DFT results

Task: estimate the PBEsol (partly with r2SCAN force constants) + T-matrix and Boltzmann transport result for As on Zn's site in ZnInGaO4 (R3m) (ordered model, charge +1, no free-carrier scattering, 1e20 defects/cm³) (remark: the same calculation in r2SCAN missed its lab check on dopants that give free carriers; the defect's scattering is probably a little low; the real, disordered material conducts heat much less well; rough, as it relaxed to another structure than r2SCAN's; that move may be an artifact of one k-point).
Answer: average inverse relaxation time for phonon-defect scattering at 0.5 THz 0.26 ns⁻¹ and average inverse relaxation time for phonon-defect scattering at 1 THz 7.1 ns⁻¹

Q: What does HSE06 (partly with r2SCAN force constants) + T-matrix and Boltzmann transport give for the Ni_i defect in bixbyite In2O3 (Ia-3) (charge state +4, free-carrier scattering neglected, defect concentration 1 × 10²⁰ cm⁻³) (remark: the same calculation in r2SCAN missed its lab check on dopants that give free carriers; the defect's scattering is probably a little low)?
A: The average inverse relaxation time for phonon-defect scattering at 0.5 THz is 0.50 ns⁻¹, the average inverse relaxation time for phonon-defect scattering at 1 THz is 8.0 ns⁻¹, the average inverse relaxation time for phonon-defect scattering at 1.5 THz is 42 ns⁻¹, the average inverse relaxation time for phonon-defect scattering at 2 THz is 180 ns⁻¹, the average inverse relaxation time for phonon-defect scattering at 3 THz is 190 ns⁻¹ and the average inverse relaxation time for phonon-defect scattering at 4 THz is 200 ns⁻¹.